Simulation summary

In5BN6 (Cm) by GFN1-xTB (tight binding) => mean atomic volume 15.3 Å³/atom